compound  case  theory  remark  result
fluorinated monoclinic HfO2(-111), with 18.3 F per nm²  C atom (bonded to H, 2 C and Co; one of 5 alike) of intact adsorbed CoCp(CO)2, coverage 0.76 per nm²  PBEsol ΔSCF on r2SCAN+rVV10 geometries  not checked against measurements; the surface is metastable, as it has a lower form; a bond of the surface opens  core-level C 1s binding-energy shift (relative to C bonded to H, 2 C and Co in gaseous CoCp(CO)2) 0.00 eV
gaseous CF2ICF2I  name: tetrafluoro-1,2-diiodoethane  G0W0@ωB97X-D3(BJ)//ωB97X-D3(BJ)  not checked against measurements  binding energy of occupied level 19 (counted from the highest, with levels of like energy grouped) 38.6 eV; binding energy of occupied level 20 (counted from the highest, with levels of like energy grouped) 40.4 eV
amorphous oxide of In and Zn in the atomic ratio 1:3  Zn atom (neighbours O at 1.93, 1.99 and 1.99 Å; H at 1.66 Å; nearest metal Zn at 2.82 Å; 1.66 Å from the defect) at an O vacancy holding one H (charge -1; as H on metal; the missing O was bonded to 1 In and 3 Zn; nearest metals In at 1.5 Å, Zn at 1.8 Å, Zn at 1.9 Å, Zn at 2.2 Å and In at 3.3 Å)  r²SCAN  such values missed their lab check; a learned potential made the glass; it may ionize in a larger cell; metals trap two of the electrons, and in HSE06 such forms are almost never as stable as charge +1; the sign means little, as η is near 1  quadrupole coupling C_Q of ⁶⁷Zn -18.9 MHz; field-gradient asymmetry η 0.93
α-cristobalite SiO2(101) surface with 4.9 single silanol groups per nm²  band of the O-H stretch of hydrogen-bonded OH bonded to Si (one mode per cell) at the reacting site after the step Zr-O-H* + HfCl4 → Zr-O-HfCl3* + HCl (earlier: ZrCl4 binds at O-H and loses Cl as HCl, then H2O replaces the grafted group's Cl with OH, releasing HCl (three times)), 1.6 nm² surface cell  GGA-PBEsol  not checked against measurements; the product may have lower forms; rough, from few k-points  infrared intensity (per cell, summed over both in-plane directions) 1300 km/mol